{"compound": "In2Al2SSe3", "space_group": "P3m1", "method": "rVV10", "calculated E_gap [eV]": 0.99}
{"compound": "BiSbSTe₂", "system": "two-dimensional (2D) nanosheet, double layer, interlayer rotation 180°, Te–Te eclipsed across the interface", "method": "r2SCAN+D3(BJ)", "length of lattice vector a [Å]": 4.191, "mean nearest-neighbor separation [Å]": 2.925, "thickness t measured between outermost atomic centres [Å]": 17.35, "vertical separation of the two layer centers [Å]": 10.14}
{"compound": "CdSc₂Se₄", "system": "two-dimensional (2D) nanosheet, 180°-twisted bilayer, Se-on-Sc stacking", "method": "HSE03", "calculated Eg (direct) [eV]": 1.776}
{"compound": "orthorhombic ordered Hf₀.₂₅Zr₀.₇₅C", "space_group": "Cmmm, orthorhombic", "method": "MACE-MPA-0 (machine-learned potential)", "ΔEf [eV/atom]": -0.91}